DFT results

alpha-cristobalite SiO2 (101) surface carrying 4.9 × 10¹⁴ single silanols/cm², gain peak (mostly the O-H stretch of weakly hydrogen-bonded OH bonded to Si; the highest in wavenumber of 3 such) in the infrared difference spectrum (after less before, reacting groups only, field normal to the surface, 20 cm-1 line width) of the step Hf-O-H* + ZrCl4 → Hf-O-ZrCl3* + HCl (earlier: HfCl4 binds at O-H and loses Cl as HCl, then H2O replaces the grafted group's Cl with OH, releasing HCl (three times)), 1.6 nm² per periodic cell
functional: r2SCAN+rVV10
remark: not checked against measurements; the product may have lower forms
gain in integrated IR intensity per cell, taken as that of one line of matching height: 11 km/mol